We ran ωB97X-D3(BJ) on the gas-phase ligand exchange Al(CH3CH(CH3)O)(CH3)2 + GeH4 → AlH(CH3CH(CH3)O)(CH3) + GeH3CH3 and found that its length of the newly formed Al–H bond in the first product is 1.59 Å, its Al–H Mayer bond order in the first product (new bond) is 0.96, its Al Hirshfeld charge (first product) is 0.58 e, its newly formed Ge–C bond distance in product 2 is 1.95 Å, its Mayer's bond order for the new germanium-carbon bond in the second-listed product is 1.06 and its Hirshfeld partial charge q(Ge) in the second product is 0.28 e.